ZrSn<sub>2</sub>O<sub>6</sub> (zirconium tin oxide) in P-31m | DFT (r2SCAN) | bulk modulus: 202 GPa
SrMg9Au2 in I41/amd | DFT (r2SCAN) | bulk modulus: 46 GPa
Ga<sub>2</sub>VO<sub>4</sub> (gallium vanadium oxide) in Imma | DFT (r2SCAN) | bulk modulus: 198 GPa
intermetallic Sr<sub>3</sub>Zn<sub>2</sub>Ga in C2/c | DFT (r2SCAN) | bulk modulus: 28 GPa
CoSi<sub>15</sub>N<sub>32</sub> in R-3 | DFT (r2SCAN) | bulk modulus: 348 GPa
BaRu2O8 in C2/m | DFT (r2SCAN) | bulk modulus: 31 GPa
Ba<sub>2</sub>Ge (barium germanide) in Pnma | DFT (r2SCAN) | bulk modulus: 24 GPa
CuBS<sub>2</sub> in I-42d | DFT-PBEsol | bulk modulus: 129 GPa
Ti<sub>5</sub>Hg<sub>2</sub>C<sub>3</sub> (titanium mercury carbide) in R-3m | DFT-PBEsol | bulk modulus: 157 GPa
ZrSiO4 in I41/amd | r2SCAN+rVV10 | bulk modulus: 232 GPa [measured: bulk modulus = 225 GPa (zircon)]
intermetallic CeTmRu in Pnma | DFT (r2SCAN) | bulk modulus: 62 GPa
intermetallic HfNiAl in P-62m | r2SCAN+rVV10 | bulk modulus: 161 GPa
InAlO<sub>3</sub> (indium aluminum oxide) in C2/m | DFT (r2SCAN) | bulk modulus: 163 GPa
CuTiO3 in P-1 | r2SCAN+U | bulk modulus: 143 GPa
intermetallic TbRhCd<sub>2</sub> in Cmcm | r2SCAN+rVV10 | bulk modulus: 93 GPa
Cu<sub>2</sub>MoBr<sub>6</sub> (copper molybdenum bromide) in R-3 | r2SCAN+rVV10 | bulk modulus: 23 GPa